Within DFT-LDA, Hf2WTaO8 [Cmmm] (-3% biaxial strain in the (001) plane) is found to have a volume of 11.4 Å^3/atom.
Ce3ZrO8 [C2/c] was studied in SevenNet-0+D3(BJ) (machine-learned potential), where its ΔE_f equals -3.50 eV atom⁻¹.
Within DFT-LDA, ordered Ta0.5Nb0.5P [Pmm2] (-1.5% biaxial strain in the (010) plane) is found to have a density of states within about 0.2 eV of the Fermi energy of 0.113 states/eV per atom.
Experiment gives unstrained GaP (sphalerite, F-43m) a hole mass of 0.67 m_e. hexagonal GaP (+2.4% uniaxial strain along [11-20]) was studied in DFT-LDA, where its hole eff. mass (directional harmonic avg.) equals 0.240 m_e, its E(ε) − E(0) equals 5.060 meV atom⁻¹ and its σ (uniaxial, tension positive) equals 3.385 GPa.
Within EAM (force field), Fe3CoPt4 [C2/m] (-0.5% uniaxial strain along [001]) is found to have a volume of 12.8 Å^3/atom.
In2S3 [R-3m] (+1% uniaxial strain along [1-100]) was studied in PET-OMat-S+D3(BJ) (machine-learned potential), where its E(ε) − E(0) equals 0.640 meV atom⁻¹ and its σ (uniaxial, tension positive) equals 0.923 GPa.
Ba3Bi2O6 [I4/mmm] was studied in MACE-MPA-0 (machine-learned potential) (remark: without LO-TO splitting), where its highest optical phonon frequency at Γ equals 538 1/cm.
Cd4Bi6ICl [C2] was studied in r²SCAN, where its ΔE_f equals -0.23 eV atom⁻¹.